Calculated properties

compound & space group & functional & result \\
\hline
W$_2$MoSe$_4$S$_2$ & P3m1 & r²SCAN+rVV10 & average electron effective mass 0.62 mₑ \\
ZrTiIr$_2$ & Cmcm & DFT-r2SCAN & stiffness matrix element C$_{44}$ 114 GPa; stiffness matrix element C$_{55}$ 105 GPa; stiffness matrix element C$_{66}$ 61.9 GPa \\
Mn$_4$FeNi$_{15}$ & P4/mmm & DFT-r2SCAN & plasma frequency 5.47 eV; rms band velocity at the Fermi level 5.48 ×10⁵ m/s; ρ$_0$ × λ 10.8 ×10⁻¹⁶ Ω m²; ħω_p,min 5.38 eV; largest principal plasma frequency 5.51 eV; ρλ along the most favorable axis 10.2 ×10⁻¹⁶ Ω m² \\
Mg6Cu2Zn & Immm & DFT-r2SCAN & cell volume per atom 18.6 Å3/atom \\
Ca$_2$IrH$_5$ & I4mm & DFT-r2SCAN & heat of formation -0.72 eV atom⁻¹ \\
Eu5V3O7S6 & Pmmn & DFT-r2SCAN & plasma frequency 0.51 eV; rms band velocity at the Fermi level 0.39 ×10⁵ m/s; ρ$_0$ × λ 101 ×10⁻¹⁶ Ω m²; ħω_p,min 0.28 eV; largest principal plasma frequency 0.78 eV; ρλ along the most favorable axis 53.5 ×10⁻¹⁶ Ω m² \\
Ag2MgCl6 & P21/c & r²SCAN+rVV10 shifted to the HSE06 gap & calculated absorption threshold measured from the band-gap energy 0.00 eV; photon energy at which the direct absorption coefficient reaches 10 μm⁻¹ 1.41 eV; 589 nm absorption coefficient due to k-conserving transitions 34 per μm; photovoltaic efficiency limit of a 0.5 μm film from direct optical transitions 33.5 % \\
TbReB$_4$ & Pbam & DFT-r2SCAN & compression modulus 240 GPa \\